ordered Hf0.75Ti0.25N in Pm-3m, #221, (110)-oriented surface, half a plane of Hf2N2 termination above HfTiN2 / r2SCAN / Hf surface-atom displacement along the outward normal, referenced to the slab center -0.21 angstrom / N surface-atom displacement along the outward normal, referenced to the slab center -0.10 angstrom
ordered ZnTe0.8S0.2 in Imm2, #44, (100)-oriented surface, Zn5Te4S termination above Zn5Te4S / r2SCAN+rVV10 / S surface-atom displacement along the outward normal, referenced to the slab center -0.23 angstrom
Sc2Ba3O5S in P4/mmm, #123, (113)-oriented surface, half a plane of Sc2S termination above 2 O / r2SCAN / S surface-atom displacement along the outward normal, referenced to the slab center -0.37 angstrom / Sc surface-atom displacement along the outward normal, referenced to the slab center -0.22 angstrom
monoclinic vanadium sesquioxide, (100)-oriented surface, O termination above V / r2SCAN+U / O surface-atom displacement along the outward normal, referenced to the slab center -0.05 angstrom
L10 GaMn, (100)-oriented surface, half a plane of Mn termination above Ga / r2SCAN / Mn surface-atom displacement along the outward normal, referenced to the slab center -0.13 angstrom
CuHf4P in P4/mcc, #124, (100)-oriented surface, half a plane of Cu termination above Hf / r2SCAN / Cu surface-atom displacement along the outward normal, referenced to the slab center -0.07 angstrom
Ba2P7Cl in P21/m, #11, (010)-oriented surface, half a plane of P termination above P, Ba2P3Cl, P, 2 P and P / r2SCAN+rVV10 / P surface-atom displacement along the outward normal, referenced to the slab center 0.11 angstrom
HgRb2O2 in I4/mmm, #139, (101)-oriented surface, Rb termination above O / r2SCAN / Rb surface-atom displacement along the outward normal, referenced to the slab center -0.12 angstrom
Ti2Ba3S7 in I4/mmm, #139, (001)-oriented surface, S termination above Ba / r2SCAN / S surface-atom displacement along the outward normal, referenced to the slab center 0.02 angstrom
MnMg4O5 in C2/m, #12, (201)-oriented surface, half a plane of Mn termination above O / r2SCAN+U / Mn surface-atom displacement along the outward normal, referenced to the slab center 0.02 angstrom
dibarium nitride in R-3m, #166, (0001)-oriented surface, Ba termination above N / r2SCAN+rVV10 / Ba surface-atom displacement along the outward normal, referenced to the slab center -0.03 angstrom
Ca3In2As4 in Pnnm, (010) surface, ending in Ca over As / r2SCAN+rVV10 / Ca surface-atom displacement along the outward normal, referenced to the slab center -0.24 angstrom
GaAg2Ca5 in I4/mcm, #140, (001)-oriented surface, half a plane of Ga termination above 2 Ca / r2SCAN / Ga surface-atom displacement along the outward normal, referenced to the slab center -0.75 angstrom
ferric titanate in C2/c, #15, (100)-oriented surface, O termination above Fe, O and TiO / r2SCAN+U / O surface-atom displacement along the outward normal, referenced to the slab center -0.01 angstrom
scandium(III) telluride in C2/m, #12, (131)-oriented surface, Sc2Te3 termination above Sc2Te3 / r2SCAN+rVV10 / Sc surface-atom displacement along the outward normal, referenced to the slab center -0.19 angstrom
La3Au4Al2 in C2/m, (001) surface, ending in Au over Al / r2SCAN / Au surface-atom displacement along the outward normal, referenced to the slab center -0.45 angstrom
ReBa2O5 in Pnma, #62, (100)-oriented surface, BaO2 (out of BaReO2) termination above O, Re (out of BaReO2) and BaO / r2SCAN / O surface-atom displacement along the outward normal, referenced to the slab center -0.10 angstrom / Ba surface-atom displacement along the outward normal, referenced to the slab center -0.21 angstrom
Pt2MoSi3 in Pmc21, #26, (120)-oriented surface, Si termination above Mo / r2SCAN / Si surface-atom displacement along the outward normal, referenced to the slab center -0.26 angstrom
ordered Ba0.25Sr0.5Ca0.25 in Fm-3m, #225, (111)-oriented surface, half a plane of Ba termination above Sr / r2SCAN / Ba surface-atom displacement along the outward normal, referenced to the slab center -0.04 angstrom
Mg5SeS4 in I4/mmm, (112) surface, ending in half a plane of MgSe over MgS / r2SCAN / Mg surface-atom displacement along the outward normal, referenced to the slab center -0.04 angstrom / Se surface-atom displacement along the outward normal, referenced to the slab center 0.33 angstrom
Ga2NiSc in Cmcm, #63, (001)-oriented surface, Ga termination above ScNi / r2SCAN / Ga surface-atom displacement along the outward normal, referenced to the slab center -0.09 angstrom
wollastonite (calcium metasilicate) in P-1, #2, (001)-oriented surface, O termination above Ca and SiO / r2SCAN / O surface-atom displacement along the outward normal, referenced to the slab center -0.15 angstrom
BaSiO3 in C2/c, (110) surface, ending in half a plane of Ba over O, O, Ba and Si / r2SCAN / Ba surface-atom displacement along the outward normal, referenced to the slab center -0.20 angstrom
ZnY2S4 in Pnma, #62, (121)-oriented surface, S termination above 2 S / r2SCAN / S surface-atom displacement along the outward normal, referenced to the slab center -0.18 angstrom
Cs2CrO4 in Pnma, (001) surface, ending in Cs over 2 O / r2SCAN / Cs surface-atom displacement along the outward normal, referenced to the slab center -0.10 angstrom
Pt2SrS4 in P21/m, #11, (010)-oriented surface, half a plane of PtS2 termination above SrPtS2 / r2SCAN / Pt surface-atom displacement along the outward normal, referenced to the slab center -0.28 angstrom
IrBa3O7 in P4/mbm, #127, (001)-oriented surface, half a plane of Ba2O termination above 2 O / r2SCAN / Ba surface-atom displacement along the outward normal, referenced to the slab center -0.26 angstrom / O surface-atom displacement along the outward normal, referenced to the slab center -0.47 angstrom
niobium tetrachloride in C2/m, #12, (100)-oriented surface, Cl termination above Cl and 2 Cl / r2SCAN+rVV10 / Cl surface-atom displacement along the outward normal, referenced to the slab center 0.02 angstrom
CsSbF4 in Pbam, (010) surface, ending in 2 F over half a plane of Sb and 2 F / r2SCAN / F surface-atom displacement along the outward normal, referenced to the slab center -0.32 angstrom
AlPd in P213, #198, (110)-oriented surface, Al termination above AlPd / r2SCAN / Al surface-atom displacement along the outward normal, referenced to the slab center -0.16 angstrom
AlTi2C MAX phase in P63/mmc, #194, (10-10)-oriented surface, Ti2Al termination above 2 C / r2SCAN / Ti surface-atom displacement along the outward normal, referenced to the slab center -0.20 angstrom / Al surface-atom displacement along the outward normal, referenced to the slab center -0.39 angstrom
PdMg8 in I4/mmm, #139, (101)-oriented surface, half a plane of Mg2Pd termination above 3 Mg / r2SCAN / Mg surface-atom displacement along the outward normal, referenced to the slab center 0.22 angstrom / Pd surface-atom displacement along the outward normal, referenced to the slab center -0.51 angstrom